At the r2SCAN level, an O atom (bonded to 1 In, 1 Ga and 1 Zn; 3.27 Å from the defect) at interstitial H (charge -1; as a hydroxyl; nearest metals Ga at 2.5 Å, Zn at 2.7 Å, In at 2.8 Å, In at 3.1 Å and In at 3.1 Å) in low-density amorphous InGaZnO₄ (4.75 g/cm³) (remark: not checked against measurements; a learned potential made the glass; metals trap two of the electrons, and in HSE06 such forms are almost never as stable as charge +1; includes a lasting rearrangement of the glass; without the cell's charged background, about 0.2 eV higher per unit of positive charge; with the core hole its sign may differ) shows an initial-state oxygen 1s core-electron binding energy minus its mean value in the film without defects of -0.04 eV and a defect-induced initial-state shift in the O 1s binding energy of the same atom of 0.05 eV.